Computed values

crystal	system	theory	remark	result
pair of neutral Ne and Pt atoms in vacuum	lowest electronic state found	scalar-relativistic r2SCAN	-	highest occupied one-electron energy level at an internuclear separation of 0.6 Å -5.95 eV; highest occupied one-electron energy level at an internuclear separation of 0.7 Å -5.58 eV; highest occupied one-electron energy level at an internuclear separation of 0.8 Å -4.86 eV; highest occupied one-electron energy level at an internuclear separation of 0.9 Å -4.13 eV; highest occupied one-electron energy level at an internuclear separation of 1 Å -3.74 eV; highest occupied one-electron energy level at an internuclear separation of 1.1 Å -3.98 eV
SiF3N(CH3)2(ads) → SiF2N(CH3)2(ads) + F(ads) on CoSi(100) with mixed Co/Si termination	-	optB88-vdW//rev-vdW-DF2	the same calculation in rev-vdW-DF2 missed its lab check	ETS − EIS, with the adsorbed reactant as initial state 0.76 eV; apparent activation barrier, referenced to the gas-phase reactant -0.23 eV